First-principles data

At the SevenNet-0 (machine-learned potential) level, tetragonal CsLi2Br3 (P-4m2, #115) shows a formation energy of -1.7 eV atom⁻¹.